First-principles data

Formula & Space group & Theory & Volume [Å³/atom] \\
\hline
ordered Hg$_{0.2}$Zn$_{0.8}$Te & I$\bar{4}$, tetragonal & DFT-PBEsol & 29 \\